First-principles data

compound	symmetry	method	remark	energy difference ΔE with respect to the I4mm arrangement having 57% dissimilar-atom pairs [meV atom⁻¹]
orthorhombic Hf₄O₄TeS₃	Amm2	vdW-DF3-opt2	doubtful: it includes the strain energy of another functional's geometry	2.232